r2SCAN with spin–orbit coupling gives ReNaO2F4 [P-421m] a valence-band spin splitting of 0.00 meV and a conduction band spin-splitting energy of 61 meV. r2SCAN with spin–orbit coupling predicts that CeCs2S2Br2 [I4/mmm] has a valence-band spin splitting of 0.00 meV, a coefficient α of the SOC-induced valence-band spin splitting of 0.00 eV Å, a conduction band spin-splitting energy of 0.00 meV and a coefficient α of the linear-in-k spin splitting in the conduction band of 0.00 eV Å. r2SCAN with spin–orbit coupling gives lead perrhenate [P31m] a valence-band spin splitting of 0.00 meV, a coefficient α of the SOC-induced valence-band spin splitting of 0.07 eV Å and a conduction band spin-splitting energy of 0.00 meV. r2SCAN with spin–orbit coupling gives Bi4PaLaSr2 [P2/m] a valence-band spin splitting of 0.00 meV, a coefficient α of the SOC-induced valence-band spin splitting of 0.00 eV Å, a conduction band spin-splitting energy of 0.00 meV and a coefficient α of the linear-in-k spin splitting in the conduction band of 0.00 eV Å. r2SCAN with spin–orbit coupling predicts that C11H13N2O5PZn [P21] has a valence-band spin splitting of 0.00 meV and a conduction band spin-splitting energy of 0.00 meV. r2SCAN with spin–orbit coupling gives CdRbCsF4 [I4mm] a valence-band spin splitting of 0.00 meV and a conduction band spin-splitting energy of 0.00 meV. r2SCAN with spin–orbit coupling predicts that C28H24N2O4S2 [P-1] has a valence-band spin splitting of 0.00 meV, a coefficient α of the SOC-induced valence-band spin splitting of 0.00 eV Å, a conduction band spin-splitting energy of 0.00 meV and a coefficient α of the linear-in-k spin splitting in the conduction band of 0.00 eV Å. r2SCAN with spin–orbit coupling gives C6H15ClN4O2 [P1] a valence-band spin splitting of 14 meV and a conduction band spin-splitting energy of 0.00 meV. r2SCAN with spin–orbit coupling predicts that ZrMgLa2O6 [R-3] has a valence-band spin splitting of 0.00 meV, a coefficient α of the SOC-induced valence-band spin splitting of 0.00 eV Å, a conduction band spin-splitting energy of 0.00 meV and a coefficient α of the linear-in-k spin splitting in the conduction band of 0.00 eV Å. r2SCAN with spin–orbit coupling gives CuMg14AlO16 [Pmmm] a valence-band spin splitting of 0.00 meV, a coefficient α of the SOC-induced valence-band spin splitting of 0.00 eV Å, a conduction band spin-splitting energy of 0.00 meV and a coefficient α of the linear-in-k spin splitting in the conduction band of 0.00 eV Å. r2SCAN with spin–orbit coupling predicts that ScPaSr2Sb4 [P2/m] has a valence-band spin splitting of 0.00 meV, a coefficient α of the SOC-induced valence-band spin splitting of 0.00 eV Å, a conduction band spin-splitting energy of 0.00 meV and a coefficient α of the linear-in-k spin splitting in the conduction band of 0.00 eV Å. r2SCAN with spin–orbit coupling gives Nb2K4S11 [Pca21] a valence-band spin splitting of 0.00 meV and a conduction band spin-splitting energy of 5 meV. r2SCAN with spin–orbit coupling gives Bi2SrO6 [P-31m] a valence-band spin splitting of 0.00 meV, a coefficient α of the SOC-induced valence-band spin splitting of 0.00 eV Å, a conduction band spin-splitting energy of 0.00 meV and a coefficient α of the linear-in-k spin splitting in the conduction band of 0.00 eV Å. r2SCAN with spin–orbit coupling predicts that CsRhPbH6 [P3m1] has a valence-band spin splitting of 61 meV, a conduction band spin-splitting energy of 33 meV and a coefficient α of the linear-in-k spin splitting in the conduction band of 0.41 eV Å. r2SCAN with spin–orbit coupling gives C12H30N2O7 [R3] a valence-band spin splitting of 0.00 meV and a conduction band spin-splitting energy of 0.00 meV. r2SCAN with spin–orbit coupling gives IrAt3 [C2/m] a valence-band spin splitting of 0.00 meV, a coefficient α of the SOC-induced valence-band spin splitting of 0.00 eV Å, a conduction band spin-splitting energy of 0.00 meV and a coefficient α of the linear-in-k spin splitting in the conduction band of 0.00 eV Å. r2SCAN with spin–orbit coupling predicts that RbAcS2O8 [P-1] has a valence-band spin splitting of 0.00 meV, a coefficient α of the SOC-induced valence-band spin splitting of 0.00 eV Å, a conduction band spin-splitting energy of 0.00 meV and a coefficient α of the linear-in-k spin splitting in the conduction band of 0.00 eV Å. r2SCAN with spin–orbit coupling predicts that YPSe3S [P-1] has a valence-band spin splitting of 0.00 meV, a coefficient α of the SOC-induced valence-band spin splitting of 0.00 eV Å, a conduction band spin-splitting energy of 0.00 meV and a coefficient α of the linear-in-k spin splitting in the conduction band of 0.00 eV Å. r2SCAN with spin–orbit coupling gives PdMgF6 [R-3] a valence-band spin splitting of 0.00 meV, a coefficient α of the SOC-induced valence-band spin splitting of 0.00 eV Å, a conduction band spin-splitting energy of 0.00 meV and a coefficient α of the linear-in-k spin splitting in the conduction band of 0.00 eV Å. r2SCAN with spin–orbit coupling predicts that C17H15ClN2O5 [P-1] has a valence-band spin splitting of 0.00 meV, a coefficient α of the SOC-induced valence-band spin splitting of 0.00 eV Å, a conduction band spin-splitting energy of 0.00 meV and a coefficient α of the linear-in-k spin splitting in the conduction band of 0.00 eV Å. r2SCAN with spin–orbit coupling predicts that SrBiO5N [Cm] has a valence-band spin splitting of 0.00 meV and a conduction band spin-splitting energy of 0.00 meV. r2SCAN with spin–orbit coupling predicts that HgNaPS4 [I-4] has a valence-band spin splitting of 9 meV, a coefficient α of the SOC-induced valence-band spin splitting of 0.12 eV Å and a conduction band spin-splitting energy of 0.00 meV. r2SCAN with spin–orbit coupling predicts that iodine monochloride [P21/c] has a valence-band spin splitting of 0.00 meV, a coefficient α of the SOC-induced valence-band spin splitting of 0.00 eV Å, a conduction band spin-splitting energy of 0.00 meV and a coefficient α of the linear-in-k spin splitting in the conduction band of 0.00 eV Å. r2SCAN with spin–orbit coupling gives SnAgYS3 [C2/m] a valence-band spin splitting of 0.00 meV, a coefficient α of the SOC-induced valence-band spin splitting of 0.00 eV Å, a conduction band spin-splitting energy of 0.00 meV and a coefficient α of the linear-in-k spin splitting in the conduction band of 0.00 eV Å. r2SCAN with spin–orbit coupling predicts that SrSbAsO6 [P312] has a valence-band spin splitting of 5 meV and a conduction band spin-splitting energy of 0.00 meV. r2SCAN with spin–orbit coupling gives Sn2BaBrF5 [P4/nmm] a valence-band spin splitting of 0.00 meV, a coefficient α of the SOC-induced valence-band spin splitting of 0.00 eV Å, a conduction band spin-splitting energy of 0.00 meV and a coefficient α of the linear-in-k spin splitting in the conduction band of 0.00 eV Å. r2SCAN with spin–orbit coupling gives ordered In0.5Al0.5F2 [P4/mmm] a valence-band spin splitting of 0.00 meV, a coefficient α of the SOC-induced valence-band spin splitting of 0.00 eV Å, a conduction band spin-splitting energy of 0.00 meV and a coefficient α of the linear-in-k spin splitting in the conduction band of 0.00 eV Å. r2SCAN with spin–orbit coupling gives TaTiGaO6 [P42nm] a valence-band spin splitting of 0.00 meV and a conduction band spin-splitting energy of 0.00 meV. r2SCAN with spin–orbit coupling gives selenium dioxide [Cc] a valence-band spin splitting of 4 meV and a conduction band spin-splitting energy of 10 meV. r2SCAN with spin–orbit coupling predicts that Hg3Rb2Te2 [C2/m] has a valence-band spin splitting of 0.00 meV, a coefficient α of the SOC-induced valence-band spin splitting of 0.00 eV Å, a conduction band spin-splitting energy of 0.00 meV and a coefficient α of the linear-in-k spin splitting in the conduction band of 0.00 eV Å. r2SCAN with spin–orbit coupling gives In2BaBr6 [R3] a valence-band spin splitting of 3 meV and a conduction band spin-splitting energy of 0.00 meV. r2SCAN with spin–orbit coupling predicts that C16H12N2O4PbS [P-1] has a valence-band spin splitting of 0.00 meV, a coefficient α of the SOC-induced valence-band spin splitting of 0.00 eV Å, a conduction band spin-splitting energy of 0.00 meV and a coefficient α of the linear-in-k spin splitting in the conduction band of 0.00 eV Å.